## AuCu2Zn(110) slab (Pmmm), 13.1 Å slab
r2SCAN results
N(E) within ~0.2 eV of E_F: 0.280 states/eV per atom